First-principles data

r2SCAN+rVV10 gives a surface O atom (bonded to Si, and to Ga of the adsorbate; accepting an H bond from O; 0.4 Å below the adsorbate-free surface's top heavy atom) beside reacted Ga(NMe2)3 (turned into C6H19GaN3 (with H from the slab, on O)) on α-cristobalite SiO2(101) with 4.9 Q³ silanols/nm² (θ = 0.61 nm⁻²) (remark: other products may be lower) an oxygen–silicon bond length of 1.60 Å, an oxygen–gallium bond distance to the adsorbate of 1.84 Å and an accepted H-bond length (H···acceptor, O donor) of 2.27 Å.